Computed values

tetraberyllium boride (P4/nmm) was studied in WC, where its density of states N(E) averaged over approximately EF ± 0.4 eV equals 0.090 states/eV per atom. Within hybrid DFT (HSE06), Y₂Ir₄RhB₄ (Fmmm) is found to have a density of states N(E) averaged over approximately EF ± 0.4 eV of 0.215 states/eV per atom.